Simulation summary

Compound, Symmetry, Case, Method, E_surf [J m-2]
AgPd2Zr (110), "P4/mmm, no. 123", t_film = 7.3 Å, GGA-PBEsol, 1.45